Relaxed structures from a DFT study of interstitial Co at the 90° Shockley partial in Si (Fd-3m)

They can include metastable forms and reference structures, such as a clean host or a free molecule. Learned potentials proposed many of the starting structures, and made any amorphous part.

The defect in the dipole's cell (CoSi576, charge +1, net moment 2 μB), relaxed in r2SCAN:
577
Lattice="18.8433 -18.9121 -0.0004 21.0148 18.9121 -0.0003 0 0 15.3992" pbc="T T T"
Si 23.083 -12.99 0.045
Si 18.671 -12.201 0.041
Si 25.255 -12.156 0.035
Si 11.927 -9.848 0.034
Si 14.168 -9.05 0.001
Si 9.706 -5.786 0.048
Si 30.712 5.804 0.039
Si 26.254 9.06 0.001
Si 28.493 9.859 0.033
Si 15.173 12.165 0.034
Si 21.755 12.212 0.041
Si 17.345 12.999 0.044
Si 21.007 -16.15 0.105
Si 16.558 -15.346 0.094
Si 16.455 -12.987 0.05
Si 7.475 -6.653 0.053
Si 9.696 -3.369 0.069
Si 31.789 -2.924 0.111
Si 5.068 -2.747 0.111
Si 35.361 2.757 0.115
Si 8.646 2.898 0.128
Si 30.739 3.367 0.07
Si 4.34 3.57 0.103
Si 32.95 6.661 0.053
Si 23.97 13 0.05
Si 17.248 15.351 0.103
Si 23.872 15.36 0.096
Si 19.423 16.161 0.105
Si 37.952 -0.394 0.196
Si 2.481 0.405 0.198
Si 4.739 -0.391 0.264
Si 35.696 0.406 0.276
Si 9.09 0.62 0.533
Si 31.352 -0.676 0.6
Si 11.36 0.629 1.422
Si 29.043 -0.59 1.492
Si 15.742 -0.395 1.688
Si 18.005 0.395 1.75
Si 24.658 0.414 1.714
Si 26.371 -5.922 1.842
Si 26.433 -3.581 1.807
Si 13.148 -3.472 1.822
Si 19.897 -3.542 1.824
Si 28.649 -2.896 1.78
Si 15.449 -2.74 1.816
Si 22.134 -2.737 1.815
Si 22.4 -0.387 1.754
Si 18.284 2.744 1.811
Si 24.965 2.757 1.819
Si 11.775 2.911 1.782
Si 13.989 3.597 1.799
Si 20.519 3.552 1.824
Si 14.052 5.935 1.839
Si 15.294 -9.837 1.93
Si 21.947 -9.842 1.917
Si 28.52 -9.796 1.862
Si 17.526 -9.054 1.917
Si 24.143 -9.035 1.905
Si 30.739 -6.786 1.859
Si 17.558 -6.691 1.874
Si 24.164 -6.691 1.864
Si 13.085 -5.853 1.879
Si 19.792 -5.901 1.865
Si 27.267 3.486 1.852
Si 20.628 5.911 1.864
Si 27.335 5.868 1.88
Si 16.258 6.702 1.862
Si 22.861 6.703 1.874
Si 9.685 6.799 1.858
Si 16.282 9.045 1.904
Si 22.897 9.066 1.917
Si 11.903 9.809 1.862
Si 25.129 9.85 1.93
Si 18.477 9.853 1.916
Si 17.695 -16.141 2.028
Si 19.893 -15.347 2.022
Si 13.092 -13.014 1.986
Si 19.786 -12.992 1.972
Si 15.32 -12.207 1.969
Si 21.984 -12.196 1.963
Si 10.814 -9.024 1.96
Si 10.827 -6.618 1.961
Si 32.919 -5.986 1.963
Si 6.319 -5.885 1.983
Si 32.87 -3.653 2.039
Si 6.246 -3.512 2.022
Si 34.998 -2.763 2.04
Si 8.466 -2.647 2.03
Si 31.971 2.653 2.037
Si 5.438 2.77 2.039
Si 34.19 3.528 2.025
Si 7.566 3.662 2.04
Si 7.507 5.994 1.967
Si 29.594 6.626 1.961
Si 29.611 9.035 1.956
Si 18.444 12.207 1.963
Si 25.107 12.22 1.969
Si 20.641 13.003 1.972
Si 20.537 15.359 2.022
Si 22.733 16.153 2.028
Si 1.412 -0.399 2.116
Si 39.019 0.411 2.116
Si 34.638 -0.418 2.222
Si 5.806 0.423 2.212
Si 8.086 -0.31 2.393
Si 32.362 0.32 2.416
Si 12.374 -0.303 3.417
Si 28.024 0.33 3.466
Si 25.74 -0.397 3.606
Si 14.668 0.407 3.588
Si 29.65 -3.743 3.735
Si 16.551 -3.538 3.748
Si 23.2 -3.53 3.744
Si 18.813 -2.75 3.746
Si 25.422 -2.74 3.725
Si 12.025 -2.645 3.74
Si 19.079 -0.399 3.682
Si 21.333 0.411 3.688
Si 14.996 2.75 3.716
Si 21.604 2.762 3.745
Si 17.219 3.538 3.74
Si 10.772 3.759 3.733
Si 18.638 -9.84 3.847
Si 25.225 -9.823 3.835
Si 20.853 -9.048 3.837
Si 27.421 -9.049 3.789
Si 14.198 -6.665 3.808
Si 20.883 -6.689 3.795
Si 27.424 -6.729 3.771
Si 29.642 -6.05 3.77
Si 16.453 -5.901 3.794
Si 23.098 -5.887 3.785
Si 28.4 2.664 3.76
Si 23.865 3.553 3.752
Si 17.323 5.894 3.781
Si 23.967 5.915 3.795
Si 10.778 6.064 3.771
Si 12.997 6.74 3.769
Si 19.537 6.7 3.793
Si 26.221 6.68 3.811
Si 13.001 9.061 3.789
Si 19.571 9.058 3.835
Si 26.254 9.061 3.85
Si 15.199 9.833 3.832
Si 21.785 9.852 3.847
Si 16.559 -15.346 3.946
Si 16.457 -12.987 3.901
Si 23.082 -12.99 3.895
Si 18.672 -12.2 3.891
Si 25.255 -12.157 3.885
Si 11.93 -9.845 3.884
Si 14.17 -9.046 3.851
Si 7.476 -6.654 3.902
Si 9.706 -5.786 3.898
Si 9.696 -3.369 3.919
Si 30.729 3.385 3.918
Si 30.72 5.8 3.897
Si 32.95 6.668 3.904
Si 28.494 9.858 3.882
Si 15.172 12.166 3.883
Si 21.755 12.212 3.89
Si 17.345 12.999 3.894
Si 23.97 13 3.899
Si 23.873 15.36 3.945
Si 21.007 -16.15 3.955
Si 31.779 -2.889 3.971
Si 5.068 -2.746 3.96
Si 37.952 -0.393 4.049
Si 2.484 0.405 4.047
Si 35.363 2.758 3.965
Si 8.646 2.898 3.978
Si 4.34 3.569 3.953
Si 17.25 15.351 3.955
Si 19.424 16.162 3.955
Si 4.74 -0.391 4.113
Si 35.697 0.403 4.121
Si 31.336 -0.614 4.387
Si 9.089 0.62 4.383
Si 29.069 -0.616 5.295
Si 11.359 0.629 5.272
Si 15.744 -0.395 5.538
Si 28.647 -2.899 5.637
Si 22.41 -0.385 5.605
Si 18.007 0.396 5.603
Si 24.669 0.411 5.552
Si 11.775 2.911 5.632
Si 13.989 3.598 5.649
Si 28.519 -9.797 5.712
Si 30.738 -6.785 5.707
Si 17.56 -6.69 5.724
Si 24.164 -6.693 5.714
Si 13.086 -5.852 5.729
Si 19.793 -5.899 5.715
Si 26.37 -5.924 5.692
Si 26.433 -3.586 5.655
Si 13.149 -3.471 5.673
Si 19.9 -3.54 5.675
Si 15.45 -2.74 5.667
Si 22.136 -2.734 5.665
Si 18.284 2.745 5.662
Si 24.97 2.755 5.669
Si 27.268 3.494 5.683
Si 20.519 3.552 5.675
Si 14.051 5.936 5.69
Si 20.629 5.911 5.714
Si 27.337 5.872 5.732
Si 16.258 6.701 5.71
Si 22.861 6.703 5.725
Si 9.685 6.799 5.708
Si 11.902 9.81 5.711
Si 13.094 -13.013 5.834
Si 19.787 -12.991 5.822
Si 15.32 -12.206 5.819
Si 21.984 -12.197 5.813
Si 15.295 -9.835 5.78
Si 21.947 -9.843 5.767
Si 17.527 -9.052 5.767
Si 10.815 -9.021 5.81
Si 24.143 -9.036 5.755
Si 10.828 -6.617 5.811
Si 32.918 -5.986 5.811
Si 6.318 -5.884 5.832
Si 7.506 5.993 5.817
Si 29.595 6.635 5.808
Si 16.283 9.043 5.751
Si 29.61 9.039 5.808
Si 22.897 9.066 5.767
Si 18.478 9.852 5.765
Si 25.128 9.851 5.779
Si 18.445 12.206 5.812
Si 25.107 12.221 5.818
Si 20.641 13.003 5.821
Si 17.698 -16.141 5.879
Si 19.894 -15.347 5.872
Si 32.863 -3.655 5.88
Si 6.245 -3.512 5.872
Si 34.991 -2.76 5.886
Si 8.466 -2.647 5.88
Si 31.964 2.66 5.875
Si 5.436 2.769 5.889
Si 34.183 3.527 5.872
Si 7.565 3.661 5.891
Si 20.539 15.358 5.871
Si 22.735 16.153 5.878
Si 1.416 -0.399 5.965
Si 39.026 0.412 5.964
Si 34.625 -0.414 6.063
Si 5.804 0.423 6.063
Si 8.085 -0.309 6.243
Si 32.345 0.322 6.235
Si 12.373 -0.303 7.266
Si 28.051 0.32 7.288
Si 25.757 -0.394 7.444
Si 14.666 0.407 7.437
Si 19.085 -0.399 7.534
Si 21.341 0.41 7.538
Si 27.421 -9.049 7.64
Si 20.885 -6.688 7.644
Si 27.425 -6.729 7.621
Si 29.643 -6.052 7.622
Si 16.454 -5.9 7.644
Si 23.1 -5.885 7.634
Si 29.652 -3.748 7.585
Si 16.553 -3.537 7.598
Si 23.204 -3.528 7.593
Si 18.815 -2.749 7.596
Si 25.426 -2.737 7.57
Si 12.025 -2.644 7.589
Si 28.399 2.662 7.592
Si 14.995 2.751 7.566
Si 21.607 2.762 7.595
Si 17.218 3.54 7.589
Si 23.866 3.553 7.599
Si 10.772 3.759 7.583
Si 17.323 5.896 7.631
Si 23.968 5.915 7.644
Si 10.778 6.064 7.621
Si 12.996 6.743 7.62
Si 19.536 6.701 7.643
Si 12.999 9.064 7.64
Si 16.458 -12.986 7.749
Si 23.082 -12.991 7.745
Si 18.673 -12.199 7.741
Si 25.254 -12.158 7.736
Si 11.931 -9.844 7.733
Si 18.639 -9.839 7.697
Si 25.224 -9.824 7.685
Si 14.17 -9.045 7.7
Si 20.854 -9.047 7.686
Si 14.199 -6.664 7.658
Si 9.706 -5.784 7.748
Si 30.72 5.804 7.742
Si 26.221 6.684 7.658
Si 19.571 9.059 7.686
Si 26.254 9.064 7.7
Si 15.2 9.827 7.68
Si 21.785 9.853 7.697
Si 28.493 9.864 7.731
Si 15.175 12.157 7.725
Si 21.755 12.213 7.741
Si 17.345 12.998 7.742
Si 21.005 -16.151 7.806
Si 16.558 -15.345 7.795
Si 7.475 -6.651 7.752
Si 9.696 -3.369 7.769
Si 31.78 -2.892 7.813
Si 5.068 -2.747 7.811
Si 35.363 2.76 7.809
Si 8.646 2.898 7.828
Si 30.727 3.389 7.757
Si 4.338 3.569 7.804
Si 32.95 6.67 7.751
Si 23.97 13 7.75
Si 17.25 15.35 7.797
Si 23.872 15.359 7.796
Si 19.424 16.161 7.802
Si 37.956 -0.394 7.892
Si 2.48 0.404 7.899
Si 4.738 -0.391 7.965
Si 35.705 0.406 7.954
Si 31.332 -0.614 8.207
Si 9.089 0.62 8.233
Si 29.073 -0.609 9.142
Si 11.359 0.629 9.122
Si 15.741 -0.394 9.387
Si 18.003 0.397 9.448
Si 24.694 0.408 9.398
Si 26.371 -5.921 9.54
Si 26.437 -3.583 9.501
Si 13.148 -3.471 9.522
Si 19.904 -3.539 9.525
Si 28.65 -2.891 9.483
Si 15.449 -2.74 9.516
Si 22.141 -2.732 9.515
Si 22.426 -0.384 9.455
Si 18.283 2.745 9.511
Si 24.972 2.755 9.516
Si 11.775 2.911 9.482
Si 27.268 3.494 9.517
Si 13.989 3.597 9.499
Si 20.518 3.553 9.522
Si 14.051 5.936 9.539
Si 15.296 -9.834 9.629
Si 21.947 -9.842 9.616
Si 28.519 -9.797 9.562
Si 17.528 -9.052 9.617
Si 24.143 -9.036 9.605
Si 30.735 -6.78 9.561
Si 17.561 -6.689 9.574
Si 24.165 -6.691 9.563
Si 13.085 -5.852 9.578
Si 19.795 -5.898 9.565
Si 20.628 5.911 9.563
Si 27.336 5.872 9.576
Si 16.258 6.702 9.561
Si 22.86 6.704 9.573
Si 9.685 6.799 9.558
Si 16.282 9.045 9.602
Si 22.897 9.067 9.617
Si 11.901 9.814 9.565
Si 18.477 9.854 9.616
Si 25.129 9.85 9.63
Si 17.692 -16.142 9.729
Si 19.89 -15.348 9.723
Si 13.094 -13.011 9.68
Si 19.786 -12.992 9.672
Si 15.321 -12.205 9.668
Si 21.984 -12.197 9.663
Si 10.815 -9.021 9.659
Si 10.828 -6.617 9.661
Si 32.923 -6 9.653
Si 6.319 -5.884 9.683
Si 32.874 -3.675 9.708
Si 6.246 -3.512 9.723
Si 34.994 -2.764 9.73
Si 8.466 -2.647 9.73
Si 31.963 2.667 9.71
Si 5.437 2.77 9.739
Si 34.183 3.53 9.718
Si 7.566 3.662 9.741
Si 7.506 5.994 9.667
Si 29.592 6.64 9.651
Si 29.609 9.043 9.656
Si 18.443 12.208 9.662
Si 25.107 12.221 9.67
Si 20.64 13.004 9.672
Si 20.536 15.359 9.721
Si 22.732 16.153 9.729
Si 1.409 -0.399 9.819
Si 39.013 0.41 9.817
Si 34.642 -0.416 9.896
Si 5.805 0.423 9.913
Si 32.374 0.331 10.027
Si 8.086 -0.31 10.093
Si 12.373 -0.303 11.117
Si 28.086 0.326 11.162
Si 25.781 -0.395 11.298
Si 14.667 0.407 11.287
Si 29.646 -3.728 11.441
Si 16.551 -3.538 11.447
Si 23.209 -3.527 11.443
Si 18.812 -2.75 11.443
Si 25.433 -2.735 11.42
Si 12.025 -2.645 11.439
Si 19.078 -0.399 11.378
Si 21.332 0.411 11.376
Si 28.396 2.671 11.429
Si 14.996 2.75 11.415
Si 21.604 2.762 11.443
Si 17.218 3.54 11.44
Si 23.863 3.554 11.442
Si 10.772 3.759 11.433
Si 18.638 -9.84 11.547
Si 25.225 -9.822 11.535
Si 14.17 -9.046 11.549
Si 20.854 -9.047 11.536
Si 27.422 -9.048 11.49
Si 14.198 -6.665 11.508
Si 20.886 -6.688 11.494
Si 27.425 -6.727 11.47
Si 29.639 -6.038 11.477
Si 16.452 -5.901 11.493
Si 23.102 -5.883 11.484
Si 17.323 5.896 11.482
Si 23.967 5.916 11.492
Si 10.778 6.064 11.471
Si 12.997 6.741 11.469
Si 19.537 6.7 11.493
Si 26.221 6.679 11.506
Si 13.001 9.061 11.489
Si 19.571 9.059 11.535
Si 15.199 9.83 11.532
Si 21.785 9.853 11.547
Si 16.552 -15.347 11.648
Si 16.455 -12.988 11.599
Si 23.083 -12.99 11.594
Si 18.671 -12.2 11.591
Si 25.255 -12.156 11.586
Si 11.931 -9.844 11.583
Si 7.475 -6.653 11.603
Si 9.706 -5.785 11.598
Si 9.696 -3.369 11.619
Si 31.798 -2.928 11.64
Si 30.716 3.403 11.584
Si 30.717 5.812 11.583
Si 32.95 6.669 11.598
Si 26.254 9.06 11.551
Si 28.493 9.86 11.582
Si 15.173 12.163 11.579
Si 21.755 12.212 11.59
Si 17.344 13.001 11.594
Si 23.97 13 11.6
Si 17.245 15.354 11.649
Si 23.872 15.36 11.646
Si 21.007 -16.15 11.655
Si 5.068 -2.747 11.661
Si 2.482 0.405 11.748
Si 35.352 2.756 11.658
Si 8.646 2.898 11.678
Si 4.34 3.57 11.653
Si 19.422 16.162 11.655
Si 4.739 -0.391 11.814
Si 37.943 -0.394 11.751
Si 35.679 0.401 11.813
Si 31.405 -0.65 11.973
Si 9.089 0.62 12.083
Si 29.201 -0.55 13.01
Si 11.359 0.629 12.972
Si 15.743 -0.395 13.237
Si 24.657 0.416 13.214
Si 26.462 -3.562 13.349
Si 22.4 -0.386 13.295
Si 18.005 0.396 13.298
Si 11.775 2.911 13.332
Si 13.989 3.597 13.349
Si 28.52 -9.796 13.412
Si 30.737 -6.784 13.406
Si 17.557 -6.692 13.423
Si 24.174 -6.682 13.413
Si 13.085 -5.853 13.428
Si 19.791 -5.901 13.413
Si 26.383 -5.907 13.391
Si 13.148 -3.472 13.372
Si 19.897 -3.542 13.372
Si 28.678 -2.836 13.352
Si 15.449 -2.74 13.365
Si 22.133 -2.736 13.359
Si 18.284 2.745 13.361
Si 24.962 2.757 13.363
Si 27.262 3.484 13.357
Si 20.519 3.552 13.372
Si 14.052 5.936 13.389
Si 20.628 5.911 13.413
Si 27.332 5.866 13.429
Si 16.258 6.702 13.412
Si 22.861 6.703 13.423
Si 9.685 6.799 13.408
Si 11.903 9.81 13.412
Si 13.085 -13.021 13.531
Si 19.787 -12.99 13.522
Si 15.316 -12.213 13.518
Si 21.986 -12.194 13.513
Si 15.291 -9.84 13.479
Si 21.95 -9.838 13.466
Si 17.524 -9.056 13.467
Si 10.814 -9.024 13.508
Si 24.148 -9.029 13.455
Si 10.827 -6.618 13.51
Si 32.921 -5.993 13.511
Si 6.318 -5.885 13.533
Si 31.934 2.659 13.527
Si 7.507 5.994 13.516
Si 29.59 6.629 13.499
Si 16.282 9.046 13.453
Si 29.609 9.037 13.509
Si 22.897 9.066 13.466
Si 25.129 9.849 13.48
Si 18.477 9.853 13.465
Si 18.443 12.207 13.511
Si 25.107 12.22 13.519
Si 20.64 13.003 13.521
Si 17.696 -16.14 13.577
Si 19.894 -15.346 13.571
Si 32.87 -3.662 13.567
Si 6.245 -3.512 13.572
Si 34.993 -2.759 13.589
Si 8.466 -2.647 13.58
Si 5.438 2.77 13.588
Si 34.18 3.516 13.578
Si 7.566 3.662 13.59
Si 20.537 15.359 13.571
Si 22.733 16.153 13.578
Si 1.412 -0.399 13.666
Si 39.018 0.412 13.665
Si 34.63 -0.412 13.781
Si 32.326 0.31 13.848
Si 5.805 0.423 13.762
Si 8.086 -0.31 13.943
Co 30.108 0.874 14.884
Si 12.373 -0.303 14.966
Si 25.653 -0.422 15.135
Si 27.912 0.299 15.061
Si 14.667 0.407 15.137
Si 19.079 -0.4 15.23
Si 21.334 0.411 15.231
Si 27.422 -9.048 15.339
Si 20.881 -6.693 15.343
Si 27.425 -6.727 15.32
Si 29.644 -6.054 15.322
Si 16.451 -5.902 15.343
Si 23.095 -5.893 15.332
Si 29.649 -3.747 15.283
Si 16.55 -3.539 15.297
Si 23.188 -3.539 15.289
Si 18.812 -2.751 15.294
Si 25.414 -2.768 15.267
Si 12.025 -2.645 15.289
Si 14.996 2.75 15.265
Si 28.361 2.678 15.296
Si 21.605 2.762 15.294
Si 17.218 3.539 15.289
Si 23.866 3.553 15.297
Si 10.773 3.759 15.282
Si 17.323 5.896 15.331
Si 23.967 5.915 15.343
Si 10.778 6.064 15.32
Si 12.997 6.741 15.318
Si 19.537 6.7 15.343
Si 13.001 9.061 15.338
Si 18.637 -9.842 15.397
Si 25.225 -9.822 15.384
Si 20.852 -9.05 15.385
Si 14.196 -6.667 15.357
Si 26.221 6.678 15.359
Si 19.571 9.059 15.385
Si 15.199 9.831 15.383
Si 21.785 9.852 15.396
